sphalerite-type AlN with B occupying 25% of the cation sublattice, fully relaxed Al$_{36}$B$_{12}$N$_{48}$ supercell, one special quasi-random structure | r2SCAN (remark: not checked against measurements) | ΔE vs. wurtzite (B4) 120.5 meV per formula unit
orthorhombic V$_3$GeN [Cmcm], crystal structure from r2SCAN, cell edges a, c, b in order of increasing length | r2SCAN+SOC + Boltzmann transport with a constant relaxation time (remark: the same calculation in r2SCAN missed its lab check on Hall coefficients for a constant mean free path; a lower, magnetic state may exist; a component's sign depends on the scattering that is assumed) | low-field Hall coefficient R$_0$ for H ∥ a at T = 295 K -1.18 ×10⁻¹⁰ m³/C | ordinary low-field Hall coefficient R$_H$ for B ∥ b at 295 K (negative for electrons) -1.44 ×10⁻¹⁰ m³/C | low-field ordinary Hall coefficient R$_H$ at 295 K for B ∥ c -4.90 ×10⁻¹⁰ m³/C | directional mean of the ordinary Hall coefficient for ω$_{cτ}$ ≪ 1 at 295 K (R$_H$ < 0 for electrons) -2.51 ×10⁻¹⁰ m³/C
O_i at an asymmetric Σ27 GB in bcc Mo ((1 $\bar{4}$ 1)/($\bar{1}$1 $\bar{4}$ 5), 35.4°), rank 83 among 87 sites, lowest MLIP energy first, solute density 0.79 nm⁻² | PBEsol (remark: not checked against measurements; it moved off that site as it relaxed) | E$_{seg}$ relative to the most stable site in bulk Mo (negative if bound) -0.84 eV
a-InGaZnO (In:Ga:Zn = 10:1:1), O atom (bonded to 2 In, 1 Ga and 1 Zn; 3.35 Å from the defect) at interstitial H (charge -1; as a hydroxyl; nearest metals In at 2.5 Å, In at 2.8 Å, In at 2.8 Å, Ga at 2.8 Å and Zn at 2.9 Å) | HSE06 on r2SCAN geometries (remark: such values missed their lab check; a learned potential made the glass; it may ionize in a larger cell; metals trap two of the electrons, and in HSE06 such forms are almost never as stable as charge +1; includes a lasting rearrangement of the glass) | ¹⁷O quadrupolar coupling constant C_Q 2.13 MHz